With GFN1-xTB (tight binding), we obtain for TiSi4C5 (No. 160) a directional harmonic mean hole mass ⟨1/mh*⟩⁻¹ of 1.172 m0, a Hill-averaged shear modulus GH of 98.98 GPa, a VRH Young's modulus of 253.6 GPa, an elastic modulus C11 of 374.5 GPa and an elastic modulus C12 of 127.5 GPa.

With LDA, we obtain for ordered PbS0.5Se0.5 (No. 38) a directional harmonic mean hole mass ⟨1/mh*⟩⁻¹ of 0.243 m0.